Computed values

Crystal, Case, Functional, Remark, Barrier to hop into a neighbouring Cu vacancy [eV]
aluminum in place of an copper atom in amorphous Cu50Zr50, averaged over sites, r2SCAN, not checked against measurements; a learned potential made the glass; some hops end in hardly any well; only 1 site gave a value; sites were chosen for an easy hop of the host's atom, 0.20